First-principles data

| Formula | Space group | System | Theory | Remark | Result |
|---|---|---|---|---|---|
| cubic In₂O₃ | - | (Fᵢ + Mo_{In}) complex, charge 0, spin 1, on the In site with 6 O at a mean 2.19 Å, about C1 symmetry, nucleus: Mo with 6 O at 1.96 to 2.17 Å and 1 F at 2.07 Å, part of the defect and with the most spin | r²SCAN on HSE06 geometries | not checked against measurements | C_Q(⁹⁵Mo) -5.49 MHz |
| antiferrodistortive TiSrO₃ | - | Mo_{Ti}, charge +1, spin 1/2, about C1 symmetry, nucleus: Mo with 6 O at 1.86 to 2.02 Å, part of the defect and with the most spin | r²SCAN on HSE06 geometries | not checked against measurements; some of the distortion may be the host's own | C_Q(⁹⁵Mo) 0.61 MHz |
| C | Fd-3m | Mo on C's site, charge 0, spin 1, about Td symmetry, nucleus: Mo with 12 C at 1.86 to 2.59 Å, part of the defect and with the most spin | PBEsol on HSE06 geometries | not checked against measurements | C_Q(⁹⁵Mo) 0.00 MHz |
| wurtzite GaN | - | Moᵢ, charge +1, spin 1/2, about C3v symmetry, nucleus: Mo with 6 N at 2.25 to 2.36 Å and 6 Ga at 2.30 to 2.69 Å, part of the defect and with the most spin | HSE06 | not checked against measurements | C_Q(⁹⁵Mo) -4.17 MHz; electric field gradient asymmetry parameter 0.00 |
| 4H-SiC | - | Moᵢ, 4H polytype, charge +1, spin 1/2, about C3v symmetry, nucleus: Mo with 6 Si at 2.19 to 2.57 Å and 6 C at 2.19 to 2.31 Å, part of the defect and with the most spin | HSE06 | not checked against measurements | C_Q(⁹⁵Mo) -4.07 MHz; electric field gradient asymmetry parameter 0.00 |